DFT results

wurtzite ZnTe in P63mc, +0.75% uniaxial strain along [11-20] / DFT-r2SCAN / lattice constant a: 4.312 Å / lattice constant c: 7.087 Å / density: 5.588 g/cm³ / mean distance to the nearest neighbour: 2.647 Å / shortest distance from Zn to its first shell of neighbours: 2.647 Å / longest distance from Zn to its first shell of neighbours: 2.652 Å [measured: unstrained ZnTe (hexagonal high-temperature form, P63mc): a = 4.31, c = 7.09 Å (high-temperature form, above 430 C); unstrained ZnTe (zincblende, F-43m): density 5.65 g/cm³ (300 K)]